Calculations on the gas-phase dissociative electron attachment e⁻ + Htriaz → CH3CHNNNHCH(CH3)2⁻ + CH3 (parent molecule: 1,3-diisopropyltriazene) with CCSD(T)//ωB97X-D3(BJ) (remark: not checked against measurements) yield a 0 K thermochemical threshold energy of 2.26 eV.
With DD-PBE0 on HSE06 geometries, we obtain for a substitutional Fe impurity at the Y site (Fe_Y) in bixbyite Y2O3 (charge +1, spin 2, on the Y site with 6 O at a mean 2.28 Å, about Ci symmetry, nucleus: Y with 6 O at 2.23 to 2.33 Å, 4.01 Å from the atom with the most spin, mean of 2 alike) (remark: hardly checked against measurements for such a metal; the isotropic part lacks core polarization) an A_iso(⁸⁹Y) of -0.44 MHz and a ⁸⁹Y dipolar hyperfine coupling constant T (A∥ = A_iso + 2T) of -0.12 MHz.
With ωB97M-V/C-PCM//B3LYP-D4, we obtain for the wet-etch step in which HF and H3O⁺ in water jointly break the Sc-N bond of the ScN cluster model Sc(OH)2(H2O)-NHSc(OH)2(H2O) (3 further explicit waters, etchant at 1 mol/L, its parts already together, a path on which the metal first binds the new group) (remark: this method missed its lab check; the change with temperature is unreliable; the metal has fewer neighbors than in many solids, so may react far more easily than its film; the metal may hold too few waters; ωB97M-V's barriers on metals are below measured ones; forms with a further bridge, which can be much lower, were left out) a log10 of the pseudo-first-order Eyring rate constant per bond in s⁻¹ at 80 °C and 1 mol/L preassociated etchant of 4.2.
With optB88-vdW//rev-vdW-DF2, we obtain for the reaction SiF* + H* → HF* + Si* on Si-terminated ZrSi2(021) (axes c < a < b) (remark: the same calculation in rev-vdW-DF2 missed its lab check) an activation barrier with respect to the separately adsorbed reactants of 2.42 eV.
With RPBE on r2SCAN geometries, we obtain for the recoil ejection of GeCl from the surface of Si0.5Ge0.5 (100) (2×1) dimer-reconstructed surface, one H per dimer atom, partly Cl-substituted (4.9 Cl/nm² in place of H) (kick along the outward normal to the group GeCl as a whole, which has 2 Ge-Ge and 1 Ge-Si bonds to the surface and whose Ge lies 2.06 Å below the highest atom, 1.22 nm² cell at 0 K) (remark: not checked against measurements) an energy to remove a neutral GeCl fragment to infinity without any relaxation of 4.08 eV.
Calculations on molybdenum interstitial in amorphous CaMgSi2O6 (charge +3, Fermi level at mid-gap, mean over cells' lowest sites) with PBEsol on r2SCAN geometries (remark: not checked against measurements; a learned potential made the glass) yield an incorporation energy with respect to bulk Mo of 1.87 eV and an insertion energy relative to an isolated Mo atom of -5.25 eV.
Calculations on Li at a substitutional site (Li_C) in C (space group Fd-3m) (charge -1, spin 1, about Cs symmetry, nucleus: Li with 6 C at 1.68 to 2.45 Å, part of the defect, 1.81 Å from the atom with the most spin) with r2SCAN on HSE06 geometries yield an a_iso(⁷Li) of -0.58 MHz, a ⁷Li dipolar hyperfine coupling T (A∥ = a_iso + 2T) of -3.01 MHz, a ⁷Li quadrupolar coupling constant C_Q of 0.60 MHz and a net unpaired spin inside the atomic Voronoi polyhedron of 0.184 electrons.
With HSE06 on r2SCAN geometries, we obtain for an In atom (bonded to 6 O at 2.11 to 2.35 Å) in amorphous indium-gallium oxide (1:2 In:Ga) (defect-free, quenched sample 7) (remark: such values missed their lab check, which had only other elements; a learned potential made the glass) a C_Q (e²qQ/h) of ¹¹⁵In of 171 MHz.
Calculations on the reaction Si-O + NH3 → Si-NH2 + H-O of one molecule with one Si-O bond in amorphous HfSiO4 (at one 1.6 Å bond picked for a low transition state, with the attacked Si bonded to 4 O, and the leaving O to 2 Si at an angle of 130° to the bond) with r2SCAN+rVV10 (remark: this method missed its lab check on reaction energies; a learned potential made the glass; the search is unsure in glasses with a metal; the attacked bond doesn't fully break) yield a reaction energy relative to the gas-phase molecule and the pristine glass (negative = exothermic) of -0.47 eV.
Calculations on the reaction O-H* + O-Sn(iPr)(NMe2)2* → (O)2Sn(iPr)(NMe2)* + HNMe2 (later ligand exchange; following O-H* + Sn(iPr)(NMe2)3 → O-Sn(iPr)(NMe2)2* + HNMe2; the grafted Sn is bonded to one O of the surface) on amorphous SiO2 with 4.1 × 10¹⁴ OH groups/cm² (1.45 nm² cell) with r2SCAN+rVV10 (remark: may be largely strain; one patch of a glass that a learned potential made) yield a final-state Sn–O bond length (new bond) of 2.03 Å.
Calculations on potassium interstitial at the 90° Shockley partial in Si (space group Fd-3m) (Burgers vector 1/6⟨112⟩, line along ⟨110⟩, glide plane (111), core structure: glide set, with the single-period reconstruction, one defect per 15.4 Å of line) with r2SCAN meta-GGA yield a nearest-neighbour distance of K in the bulk, charge state +1 of 2.59 Å and a q_Löwdin(K), bulk, defect charge +1 of 0.85 e.
With rev-vdW-DF2, we obtain for As substituting for one Ti atom 4.5 Å beneath the Si-terminated (021) surface of C49-TiSi2 (axes a < c < b, As relaxes off the site) (remark: this method missed its lab check on pure metals; the real surface would probably be partly covered by its own adatoms; metastable, as a structure with a displaced host atom lies lower) a substitution energy of As for Ti (As referenced to gas-phase AsH3 minus 3/2 H2, Ti to solid Ti) of 3.55 eV.
Calculations on the reaction N2O* → N2* + O* on Mo(110) precovered with 10.7 CO per nm² (1.12 nm² cell) with optB88-vdW//rev-vdW-DF2 (remark: the same calculation in rev-vdW-DF2 missed its lab check on clean surfaces' barriers; an adsorbed state may be short-lived; the layer rearranges into a higher form than its reference, and a lower one may exist) yield an activation energy (E_a) relative to the adsorbed reactant state of 0.11 eV.
Calculations on Al on Zr's site next to La on Zr's site in monoclinic ZrO2 (space group P21/c) (charge -2) with r2SCAN meta-GGA (remark: such values missed their lab check) yield an initial-state O 1s core-level shift (CLS) in binding energy vs. pristine bulk, mean over 2 atoms 3.3 Å from the defect centre of -0.62 eV, an initial-state ΔE_B(O 1s), defective minus perfect crystal, for a single atom 3.4 Å from the defect centre (lower signed value of 2 site types there) of -1.10 eV, an initial-state O 1s core-level shift (CLS, binding-energy scale) from pristine bulk for one atom in the shell 3.4 Å from the defect center, higher in value of the shell's 2 site classes of -0.57 eV, an initial-state O 1s BE shift vs. pristine bulk (one atom, 3.8 Å from defect center) of -0.33 eV, an initial-state O 1s BE shift vs. pristine bulk (one atom, 4.0 Å from defect center) of -0.53 eV and an initial-state O 1s BE shift vs. pristine bulk (one atom, 4.3 Å from defect center) of -0.56 eV.
With rev-vdW-DF2, we obtain for atomic carbon on Ti(0001) (1.9 C atoms/nm², most stable site) (remark: magnetic, but relaxed without spin) a maximum displacement of the host atoms of 0.81 Å and a deformation energy E_def of the host lattice of 0.91 eV.
With PBEsol on r2SCAN+rVV10 geometries, we obtain for a free-standing Hf0.5Zr0.5O2 slab (parent phase: polar orthorhombic Pca21, orientation: (001), cation layers: 6) (polar axis c, Hf and Zr in alternate planes, with 2 × (OH⁻ added on the positive face and H⁺ added on the negative face) per 26 Å² cell, faces named by its polarization as cut) (remark: not checked against measurements; the film left that phase as it relaxed, and what it became depends on the search; rough, as the bare film leaves this phase) a ΔE per surface charge pair added by H2O uptake, vs. the bare slab (negative if favorable) of -1.984 eV.
With RPBE ΔSCF on r2SCAN+rVV10 geometries, we obtain for an O atom (in ClMoO2; bonded to Mo, and to 3 W of the surface) of reacted MoO2Cl2 (split into ClMoO2 (on W) and Cl (on W)) on W(110)-(2×1) with 0.5 ML of O in threefold hollow sites (coverage 0.88 per nm²) (remark: its lab check passed, but had no case like this; other products may be lower) an O 1s core-level binding energy relative to E_F (calibrated against one experimental peak) of 530.80 eV.
Calculations on gaseous APTES (name: (3-aminopropyl)triethoxysilane) with G0W0@ωB97X-D3(BJ)//ωB97X-D3(BJ) yield an E_B of occupied level 7 (numbered from the HOMO, degenerate levels grouped) of 11.9 eV, an E_B of occupied level 8 (numbered from the HOMO, degenerate levels grouped) of 12.2 eV, an E_B of occupied level 9 (numbered from the HOMO, degenerate levels grouped) of 12.6 eV, an E_B of occupied level 10 (numbered from the HOMO, degenerate levels grouped) of 13.4 eV, an E_B of occupied level 11 (numbered from the HOMO, degenerate levels grouped) of 13.7 eV and an E_B of occupied level 12 (numbered from the HOMO, degenerate levels grouped) of 13.9 eV.
With CCSD(T)//ωB97X-D3(BJ), we obtain for the gas-phase proton-transfer reaction GeCl3OCH3 + CH3OH → GeCl2(OCH3)2 + HCl a ΔH of reaction at 298 K of 13.3 kJ/mol.
With optB88-vdW on rev-vdW-DF2 geometries, we obtain for an ordered monolayer of the thiol C11H22S (R-SH → RS* + ½ H2, R = undec-10-enyl) on unmodified rhodium (111) (5.36 molecules per nm², 1 per cell) (remark: this kind of calculation missed its lab check; such changes were mostly too negative; noisy by about 0.05 eV) a ΔΦ of -1.56 eV.
With DD-RSH-CAM, we obtain for Br on Se's site in Zn4SeS3 (space group P-43m) (an ordered alloy) a d_min(Br–Zn), q = +1 of 2.59 Å and a displacement of Br from the lattice site in charge state +1 of 0.00 Å.
Calculations on orthorhombic Pca2_1 HfO2 with Al and Y on 3.12% and 3.12% of the cation sites and compensating V_O on 1.56% of the O sites (stress-free, one quasi-random Hf30AlYO63 cell) with r2SCAN+rVV10 yield a mean Born dynamical charge of Al of 3.10 e, a mean Born dynamical charge of Hf of 5.16 e, a mean Born dynamical charge of Y of 3.96 e and a mean Born dynamical charge of O of -2.57 e.
Calculations on an added Cl atom (bonded to 2 Si at 2.13 to 2.19 Å with an angle of 102°; 1.9 Å into the amorphous SiO2 from the interface) at an N vacancy with added Cl (charge 0; 1.9 Å into the amorphous SiO2 from the interface) in a stack of SiO2 on Si3N4 with HSE06 ΔSCF (remark: atoms' shifts narrowly missed their lab check; one small model of the interface; atoms move off their sites) yield a XPS binding energy of Cl 2p3/2 from the valence-band edge of amorphous Si3N4, with single-line calibration to experiment of 200.07 eV.
Calculations on the vacancy–Be complex (V_Ga–Be_Ga) in zinc blende GaAs (space group F-43m) (net spin 0 μB at charge 0 and 1 μB at charge -1, in a metastable form at charge -1) with DD-r2SCAN (remark: the same atoms are lower as another defect; the spin is unsure; may be a broken-symmetry spin state; from an extrapolated curve; such barriers missed their lab check, and real ones can be far lower) yield an activation barrier for capture of an electron at charge 0, Marcus model of 0.84 eV, a classical activation energy for hole capture at charge -1, from the CC diagram of 0.07 eV and an E_b (Marcus), hole capture, q = -1 of 0.03 eV.
With HSE06 on r2SCAN+rVV10 geometries, we obtain for tetragonal (P42/nmc) Hf0.5Zr0.5O2 with Ce on 12.5% of the cation sites (clamped to the polar phase's (111) plane at 0% biaxial strain, in its own lowest orientation, one quasi-random Hf14Zr14Ce4O64 cell) (remark: not checked against measurements; the tetragonal cell is distorted, and is tetragonal only on average) a highest occupied energy level vs. that of the ferroelectric Pca2_1 film, aligned on the anions of -0.13 eV and a CBM position referenced to the CBM of the polar Pca21 film, using anion alignment of -0.03 eV.
With r2SCAN meta-GGA, we obtain for a Zn atom (with a share of the trapped electrons; neighbours O at 2.03, 2.09 and 2.11 Å; nearest metal Zn at 2.42 Å; 4.84 Å from the defect) at an O vacancy holding one H (charge -1; as H on metal; the missing O was bonded to 3 In and 2 Zn; nearest metals In at 1.8 Å, Zn at 2.1 Å, In at 2.3 Å, In at 2.8 Å and Zn at 2.9 Å) in amorphous indium-zinc oxide (1:2 In:Zn) (remark: a learned potential made the glass; it may ionize in a larger cell; metals trap two of the electrons, and in HSE06 such forms are almost never as stable as charge +1) an additional s electron count in the atom's sphere compared with its defect-free value of 0.11.
With HSE06 hybrid DFT, we obtain for the Mg–C complex (Mg_Hf–C_O) in monoclinic HfO2 (space group P21/c) (charge +1, spin 1/2, on the O site with 3 Hf at a mean 2.08 Å, about C1 symmetry, nucleus: O with 4 Hf at 2.12 to 2.27 Å and 1 O at 2.42 Å, 2.47 Å from the atom with the most spin) an isotropic ¹⁷O HFCC of -9.69 MHz, an anisotropic ¹⁷O hyperfine coupling constant b (A∥ = a + 2b) of -2.94 MHz, an e²qQ/h for ¹⁷O of -1.00 MHz, an asymmetry parameter η of 0.72, a net unpaired spin inside the atomic Voronoi polyhedron of 0.021 electrons and a s-projected spin magnetization within the atom's PAW sphere of 0.001 electrons.
With PBEsol on HSE06 geometries, we obtain for Ge on Al's site next to S on N's site in wurtzite AlN (space group P63mc) (charge -1, spin 1/2, about Cs symmetry, nucleus: N with 4 Al at 1.86 to 1.92 Å, 3.11 Å from the atom with the most spin, mean of 2 alike) a ¹⁴N isotropic hyperfine coupling constant of 8.93 MHz, a ¹⁴N dipolar HFCC A_dip (A∥ = A_iso + 2A_dip) of 0.72 MHz, a C_Q(¹⁴N) of 0.24 MHz and a net unpaired spin inside the atomic Voronoi polyhedron of 0.021 electrons.
Calculations on a surface Ta atom (bonded to 10 Ta, and to N of the adsorbate; 0.2 Å above the adsorbate-free surface's top heavy atom; one of 2 alike) beside reacted N2O (split into N2 (on Ta) and O (on Ta)) on bare Ta(110) (coverage 0.81 per nm²) with r2SCAN on r2SCAN+rVV10 geometries (remark: other products may be lower) yield an initial-state Bader charge of Ta (no core hole) of 0.36 e and a Ta Bader charge (core-hole state, incl. hole charge) of -0.32 e.
Calculations on the exchange reaction GaH(C2H5)2(g) + BH3(g) → GaH2(C2H5)(g) + BH2CH2CH3(g) with ωB97X-D3(BJ) yield a Ga-H distance (new bond, first product) of 1.57 Å, a Ga–H Mayer bond order in the first product (new bond) of 0.95, a partial atomic charge (Hirshfeld) on Ga in product 1 of 0.42 e, a distance between the newly bonded B and C atoms in the second product of 1.56 Å, a second-product Mayer bond order for the newly created B–C bond of 1.10 and a q_Hirshfeld(B) in product 2 of 0.17 e.
With RPBE on rescaled r2SCAN geometries, we obtain for an added hydrogen atom in amorphous W64B20N16 (in one cell, at the most stable site, with nearby atoms W 1.87, W 1.95, W 1.95 Å away, without zero-point energy) (remark: not checked against measurements; a learned potential made the glass) a solution energy per atom at the most stable site relative to H2 gas of 0.04 eV.
With HSE06 on r2SCAN geometries, we obtain for a Zn atom (neighbours O at 1.97, 2.01 and 2.01 Å; H at 1.66 Å; nearest metal Zn at 2.85 Å; 1.66 Å from the defect) at an O vacancy holding two H (charge 0; as two H on metals; the missing O was bonded to 4 Zn; nearest metals Zn at 1.9 Å, Zn at 1.9 Å, Zn at 1.9 Å, Zn at 2.2 Å and Ga at 3.5 Å) in In-Ga-Zn oxide (amorphous, 5:1:6 metal atomic ratio) (remark: such values missed their lab check; a learned potential made the glass) a zinc-67 quadrupolar coupling C_Q of 33.7 MHz and an electric field gradient asymmetry parameter of 0.34.